With DFT (LDA), we obtain for In2HgZnF10 in P-1 (remark: doubtful: it includes the strain energy of another functional's geometry) an energy of mixing from ZnInF5 and HgInF5 in the C2/c structure of 37.20 meV/atom.